Computed values

Calculations on GeCr2VSeS5 in P1 with BEEF-vdW (remark: doubtful: it includes the strain energy of another functional's geometry) yield an energy of mixing from GeCr2VSe6 and GeCr2VS6 in the R3 structure of 9.735 meV/atom.